## the gas-phase dissociative ionization e⁻ + SiH3(NH2) → SiH2(NH2) + H⁺ + 2 e⁻
CCSD(T)//ωB97X-D3(BJ) results
remark: not checked against measurements
thermochemical threshold energy at 0 K: 17.46 eV

## rutile-structured TiO$_{2}$ with 1 lead substituted for titanium and 1 missing oxygen atom per 16 formula units, most stable of the configurations tested, unstressed, monoclinic Cm, axes as in ideal rutile with a ≤ b
DFT-LDA results
remark: the same calculation in PBEsol on the r2SCAN+rVV10 structure missed its lab check; the rutile cell is partly reconstructed; the rutile cell can't hold a distortion that may lower it
optical permittivity along a: 7.05
optical permittivity along b: 7.05
optical permittivity along c: 8.26

## 2H-molybdenum disulfide (space group P6$_{3}$/mmc, hexagonal), $\mathrm{Sb_{S}}$
r²SCAN+rVV10 with HSE06 band edges results
remark: this method missed its lab check
highest stable charge: 0.00 e
lowest stable charge: -1 e

## the gas-phase reaction S(OEt)2 → SH(OEt) + MeCHO
r²SCAN-D4//PBE0-D3(BJ) results
remark: not checked against measurements
reaction enthalpy at 298 K: 21.1 kJ/mol

## bare Si(100) p(2×2) surface with tilted dimers, C atom (bonded to 2 C and N) of intact adsorbed aniline, surface coverage 0.85 nm⁻²
HSE06 ΔSCF on r²SCAN+rVV10 geometries results
remark: not checked against measurements; less sure, as electrons probably drifted into a level that the hole pulls down
core-level C 1s binding-energy shift (relative to C bonded to N and 2 C in gaseous aniline): -0.49 eV

## W (110), bare, reaction MoCl5 → MoCl4* + Cl* at a full inhibitor layer of (dimethylamino)trimethylsilane (bound by SiMe3(NMe2) → SiC5H14N* + ½ H2; 2.0 per nm²), 1.48 nm² surface unit cell, gas-phase pressure of 10 Pa
transition-state theory on r²SCAN+rVV10 results
remark: not checked against measurements; from a constrained structure, not a true saddle; the inhibitors move aside, over an unknown barrier; the product can fall back, so it assumes a further step that takes 1 s; with estimated vibrations
log10 of the net rate per site in s⁻¹, ignoring competing reactions (250 °C): -0.8
log10 of the net rate per site in s⁻¹, ignoring competing reactions (400 °C): -0.4
log10 of the net rate per site in s⁻¹, ignoring competing reactions (550 °C): -0.2

## HCO adsorbed on Rh(111) precovered with 4.0 CHC per nm², 1.01 nm² cell
RPBE//rev-vdW-DF2 results
remark: the same calculation in rev-vdW-DF2 missed its lab check on clean surfaces; the surface itself rearranges; the layer rearranges into a lower form than its reference; an adsorbed state may be short-lived
change in adsorption energy from the clean surface (positive if weaker): 0.12 eV

## (01$\bar{1}$2) facet of InF$_{3}$, top In atom (originally bonded to 6 F) carrying 3 CH3 (the surface has 3 F fewer), periodic surface cell, 1.17 nm² in area
r²SCAN+rVV10 results
remark: a state may be metastable
Bader charge of the In atom: 1.56 e
total Bader charge of the ligands: -0.76 e
outward displacement of the In atom: 1.48 Å
length of the In atom's shortest bond to the surface: 2.26 Å
number of the In atom's remaining bonds to the surface: 2

## loss of one I atom from adsorbed SiClI to the Ni/Si-terminated NiSi(111) surface, leaving SiCl* and I*
harmonic transition-state theory on optB88-vdW//rev-vdW-DF2 results
remark: the same calculation in rev-vdW-DF2 missed its lab check on barriers; the saddle has no imaginary mode on a rigid slab; the surface itself rearranges; the barrier may be too low, as DFT didn't follow the whole path
log10 of the backward rate constant in s⁻¹ (300 °C, per site at unit coverages): 5.0

## N on O's site in amorphous In-Ga oxide (In:Ga = 1:1), mean over sites
HISS results
remark: a learned potential made the glass; not checked against measurements, and a related check on crystals missed; a single hole may be bound too weakly
transition level below conduction band (+1/0): 1.16 eV
transition level below conduction band (0/-1): 1.08 eV
transition level above valence band (+1/0): 2.47 eV
transition level above valence band (0/-1): 2.55 eV

## YPdAl (space group Pnma), r2SCAN structure, axes b < a < c
LAK + Boltzmann transport with a constant mean free path results
remark: the same calculation in r2SCAN missed its lab check
apparent carrier density from the size of the mean Hall coefficient at 295 K: 3.65 ×10²² cm⁻³
Hall mobility at 295 K per nm of mean free path: 0.865 cm²/(V s)

## α-cristobalite SiO$_{2}$(101) slab with single (Q3) silanols at a coverage of 4.9 nm⁻², Cl atom (bonded to Zr; accepting an H bond from O; one of 4 alike) of intact adsorbed ZrCl4, surface coverage 0.61 nm⁻²
r²SCAN+rVV10 results
bond length Cl-Zr: 2.45 Å
hydrogen-bond length from H to its acceptor (accepted from O): 2.18 Å
height above the adsorbate-free surface's top heavy atom: 1.2 Å

## InGaZnO4 (space group P2/m), W on In's site next to a vacancy of Zn, with its cations ordered, in its lowest form at each charge
HSE06 hybrid DFT results
remark: not checked against measurements
relaxation volume (charge +1, Fermi level at the valence band top): -2.3 Å³
relaxation volume (charge +1, Fermi level at the conduction band bottom): 1.4 Å³
slope of the formation energy with tensile biaxial strain in the (001) plane (charge +1, Fermi level at the valence band top): 103 meV/%
slope of the formation energy with tensile strain under uniaxial stress along [100] (charge +1, Fermi level at the valence band top): -12 meV/%

## H interstitial in an electrode/dielectric/electrode stack of (001)-oriented monoclinic HfO$_{2}$ between TaN(001), electrode side of interface 1, 3.3 Å from the interface, 7.5×10¹³ /cm²
DFT (PBEsol) results
remark: one site in one model; unstable Bader basins
Bader charge of the H atom: -0.48 e

## bare TiN(100), reaction MoO2Br2 → MoO2Br* + Br* at a full inhibitor layer of butanethiol (bound by BuSH → C4H9S* + ½ H2; 5.6 per nm²), less one molecule per cell,, 1.78 nm² cell, gas at 10 Pa
transition-state theory on optB88-vdW//r²SCAN+rVV10 results
remark: not checked against measurements; from a constrained structure, not a true saddle; its electronic state is in doubt; other bonds change too; the inhibitors move aside, over an unknown barrier; the reference layer relaxed to a lower form; the top may be a constrained point on the way into the layer; with estimated vibrations
log10 of the net rate per site in s⁻¹, ignoring competing reactions (250 °C): -1.8
log10 of the net rate per site in s⁻¹, ignoring competing reactions (400 °C): -1.6
log10 of the net rate per site in s⁻¹, ignoring competing reactions (550 °C): -2.0

## cleavage of the Sn–O bond by HF in water for the Sn(OH)$_{3}$-OSn(OH)$_{3}$ cluster model of SnO$_{2}$, microsolvated by 3 extra waters, 1 mol/L etchant, metal binds the entering ligand first
r²SCAN-D4/SMD//B3LYP-D4 results
remark: this method missed its lab check; the metal has fewer neighbors than in many solids, so may react far more easily than its film; the metal may hold too few waters; ωB97M-V's barriers on metals are below measured ones; forms with a further bridge, which can be much lower, were left out
Gibbs energy barrier at 25 °C (largest rise from the reactants or any minimum reached first): 48.4 kJ/mol
log10 of the Eyring rate per bond in s⁻¹ (25 °C, 1 mol/L of etchant): 4.3

## OH-terminated wz-CoO(0001), 5.7 bridge-bonded OH per nm², a model for cobalt's native oxide, reaction O-H* + SiMe3(NMe2) → O-SiMe3* + HNMe2 (SiMe3(NMe2) = (dimethylamino)trimethylsilane), 1.40 nm² surface unit cell, gas-phase pressure of 10 Pa
transition-state theory on HSE06-D3(BJ)//r²SCAN+rVV10 results
remark: r2SCAN+rVV10 missed its lab check on sticking probabilities; a lower path may exist; the saddle may be that of another motion; with estimated vibrations
Arrhenius activation energy of the reaction from the adsorbed state (250 °C): 1.18 eV
log10 of the rate constant of the reaction from the adsorbed state in s⁻¹ (250 °C): -0.2
log10 of the reverse rate constant in s⁻¹ (250 °C): -3.2
log10 of the reaction probability per collision (250 °C): -11.2

## monoclinic hafnium oxide (space group P2$_{1}$/c, monoclinic), $\mathrm{Cd_{Hf}}$, spin magnetic moments of 1 and 0 μB in charge states -1 and -2, respectively
DD-r²SCAN results
remark: one charge is never the lowest (negative U); such values missed their lab check
emission width at 0 K (electron capture at charge -1): 0.56 eV

## m-ZrO$_{2}$($\bar{1}$11) fluorinated to 18.0 F per nm², reaction Zr* + 4 F* + 4 Si(CH3)3(OCH3)(g) → Zr vacancy + Zr(OCH3)4(g) + 4 SiF(CH3)3(g) at a top Zr atom (originally bonded to already come out onto the surface, 6.4 Å from its site, and has 6 F), for a reconstructed variant of the surface, lateral cell area 1.33 nm²
rev-vdW-DF2//r²SCAN+rVV10 results
remark: r2SCAN+rVV10 missed its lab check on which materials etch; the surface has many rebuilt forms, and lower ones may exist; the surface is metastable, as it has a lower form
overall reaction energy per atom removed: 1.81 eV

## short-circuited Ru(0001)/Pca2_1-Hf$_{0.5}$Zr$_{0.5}$O$_{2}$(111)/Ru(0001) heterostructure, 6 cation planes thick, ordered alloy, hcp Ru strained to fit the film, abrupt single-domain model, polarization counted from cubic fluorite, with 1/2 F added for each outermost cation at its top interface, polarized away from the top interface, planes counted from the interface that the polarization points away from
r²SCAN+rVV10 results
remark: not checked against measurements
mean cation Bader charge in cation plane 1: 2.67 e
mean cation Bader charge in cation plane 2: 2.67 e
mean cation Bader charge in cation plane 3: 2.67 e
mean cation Bader charge in cation plane 4: 2.67 e
mean cation Bader charge in cation plane 5: 2.67 e
mean cation Bader charge in cation plane 6: 2.52 e

## thermal ALD, film: Mo3Si, starting surface: Mo3Si(110), Si-terminated, pulse sequence: Mo(CO)6, SiH3N(CH3)2, doses: 10 Pa for 2 s then 100 Pa for 10 s, with 5 s purges
a mean-field microkinetic model on rev-vdW-DF2 (worse than guessing on published processes) results
remark: this model missed its lab check; growth from the precursor alone may be false; the model has no sink for the precursor's carbon, so any that stays limits growth; saturation is unsure, as dense layers rebuild the surface; no growth of Mo3Si, with solid C favoured; that may be false, as this functional puts deposition too far uphill
net Mo growth per cycle (300 °C): 0.00 atoms/nm²
net Si growth per cycle (300 °C): 0.00 atoms/nm²
net Mo growth per cycle (400 °C): 0.00 atoms/nm²
net Si growth per cycle (400 °C): 0.00 atoms/nm²

## α-alumina, $\mathrm{Sb_{Al}}$, total spin moment of 1 μB in the -3 charge state and 0 μB in the -4 charge state, with a metastable structure in the -3 charge state
DD-r²SCAN results
remark: one charge is never the lowest (negative U); an unsure charge correction
transition level above valence band (-3/-4): 8.23 eV
transition level below conduction band (-3/-4): 1.92 eV

## Ni2Si (space group Pnma), O migration by the interstitial mechanism
r²SCAN+rVV10 on rescaled r²SCAN geometries results
remark: not checked against measurements
migration barrier for diffusion along [010] (without zero-point energy): 1.07 eV
migration barrier for diffusion along [010] (with zero-point energy from r2SCAN): 1.07 eV

## amorphous In-Ga-Zn oxide (In:Ga:Zn = 2:1:1), Ga atom (bonded to 5 O; 2.77 Å from the defect) at an O vacancy holding two H (charge 0; as two H on metals; the missing O was bonded to 2 Ga and 1 Zn; nearest metals Ga at 1.9 Å, Zn at 1.9 Å, Ga at 2.2 Å, Ga at 2.8 Å and In at 3.6 Å)
r2SCAN meta-GGA results
remark: such values missed their lab check; a learned potential made the glass; includes a lasting rearrangement of the glass; the sign means little, as η is near 1
quadrupole coupling C_Q of ⁷¹Ga: 7.9 MHz
field-gradient asymmetry η: 0.95

## the reaction N2* → 2 N* on Si-terminated HfSi(210) (axes b < c < a)
harmonic transition-state theory on RPBE//rev-vdW-DF2 results
log10 of the forward rate constant in s⁻¹ (200 °C): -1.4
log10 of the forward rate constant in s⁻¹ (300 °C): 0.8
log10 of the forward rate constant in s⁻¹ (400 °C): 2.4
log10 of the backward rate constant in s⁻¹ (300 °C, per site at unit coverages): -9.5
log10 of the reaction probability per collision from the gas (300 °C): -11.4

## hydrogenated amorphous silicon carbide (SiC:H) with 42% H (modelled as Si40C44H60), reaction Si-H + H2 → Si-H + H2 of one molecule with one Si-H bond, at one 1.5 Å bond picked for a low product, with the attacked Si bonded to 1 H and 3 C, and the leaving H to 1 Si, with the molecule beside it, before it reacts
r²SCAN+rVV10 results
remark: the glass is a bond-switching model
distance from the attacked Si to the leaving H: 1.50 Å
distance from the attacked Si to the molecule's attacking H: 3.56 Å
distance from the molecule's attacking H to the transferred H: 0.75 Å
distance from the leaving H to the transferred H: 2.40 Å

## bare (0001)-oriented ruthenium surface, ordered monolayer of the thiol C10H5F17S (R-SH → RS* + ½ H2, R = 1H,1H,2H,2H-perfluorodecyl)
optB88-vdW on rev-vdW-DF2 geometries results
remark: not checked against measurements; a small difference, which magnifies errors
reaction energy per added molecule (on going from 2.27 to 2.65 per nm², negative if favourable): -3.7 eV
reaction energy per added molecule (on going from 2.65 to 3.17 per nm², negative if favourable): -3.1 eV

## the reaction CH2CO* → CH2C* + O* on Si-terminated IrSi(011) (axes b < a < c)
harmonic transition-state theory on rev-vdW-DF2 results
remark: this method missed its lab check on barriers
log10 of the forward rate constant in s⁻¹ (200 °C): -2.3
log10 of the forward rate constant in s⁻¹ (300 °C): 0.4
log10 of the forward rate constant in s⁻¹ (400 °C): 2.3
log10 of the backward rate constant in s⁻¹ (300 °C, per site at unit coverages): 7.3
log10 of the reaction probability per collision from the gas (300 °C): -0.7

## gas-phase reaction PH2(nPr) → PH3 + propene
ωB97M-V//PBE0-D3(BJ) results
remark: not checked against measurements
activation enthalpy at 298 K (one step): 299.0 kJ/mol
Gibbs energy of activation at 298 K and 1 bar (one step): 298 kJ/mol
Gibbs energy of activation at 500 K and 1 bar (one step): 296 kJ/mol
Gibbs energy of activation at 700 K and 1 bar (one step): 295 kJ/mol

## hydroxylated monoclinic ZrO2(-111), with 4.5 bridging OH per nm², C atom (in C2F3O2; bonded to 2 O and C) of reacted CF3COOH (split into C2F3O2 (on Zr) and H (on O)), coverage 0.75 per nm²
r²SCAN ΔSCF on r²SCAN+rVV10 geometries results
remark: its lab check passed, but had no case like this; other products may be lower; less sure, as electrons probably drifted into a level that the hole pulls down
core-level C 1s binding energy (from the vacuum level of the adsorbate-free surface, calibrated to one measured line): 293.94 eV

## single Cs atom on freestanding 1H-phase WS$_{2}$ monolayer with both S atoms removed from each of two neighbouring columns, at the site where it adsorbs
r²SCAN+rVV10 results
Bader charge of Cs: 0.88 e
Hirshfeld moment of Cs: 0.00 μB
net spin moment: 1 μB
shortest Cs-S distance: 3.64 Å
shortest Cs-W distance: 4.03 Å

## SiGe (F-43m) with Sb on 0.926% of the Si sites (2.2×10²⁰ cm⁻³), ordered alloy, periodic array of neutral dopants, at the undoped r2SCAN lattice, no spin-orbit coupling
r2SCAN meta-GGA results
remark: the same calculation in HSE06 missed its lab check
optical effective mass (undoped host with as many electrons in rigid bands): 0.315 m_e
unscreened plasma energy (undoped host with as many electrons in rigid bands): 0.974 eV